DFT results

At the GGA-PBEsol level, Pb_Ge in hexagonal Fe3Ge (1 out of 6) shows a density of states within about 0.4 eV of the Fermi level of 0.828 states/eV per atom, a spin polarisation near the Fermi level of -25.39 %, a net spin moment of the cell of 37.79 μB and a largest spin moment on one atom of 2.164 μB.
At the LDA level, Sc6AsP2Sb3 (#12) shows a density of states within about 0.4 eV of the Fermi level of 0.259 states/eV per atom.
At the HSE level, In8AuY2 (#65) shows a density of states within about 0.4 eV of the Fermi level of 0.343 states/eV per atom.
According to HSE, a neutral Pd vacancy in LaPdNiSb2 (P4/nmm) (30-atom cell) has a density of states within about 0.4 eV of the Fermi level of 0.344 states/eV per atom.
At the HSE level, Au4In3SnSb4 (Cm) shows a density of states within about 0.4 eV of the Fermi level of 0.328 states/eV per atom.
According to LDA, Mg_Sn in hexagonal SnTi3 (1 out of 6) has a density of states within about 0.4 eV of the Fermi level of 1.156 states/eV per atom.
At the GGA-PBEsol level, Hf_Y (next to 2 C and 1 N) in Y8C3N (#166) (doped with 12.5% hafnium) shows a density of states within about 0.4 eV of the Fermi level of 0.825 states/eV per atom.
At the r²SCAN level, Hf8CN4 (#166) shows a density of states within about 0.4 eV of the Fermi level of 0.417 states/eV per atom.